First-principles data

r2SCAN+rVV10 predicts that CsKTlCl3 in P21/m, no. 11 has a b-axis hole mass m_h,b of 6.8 m_0, a hole effective mass at 2° from [10−1] of 7.0 m_0 and a hole effective mass at 25° from [101] of 14 m_0.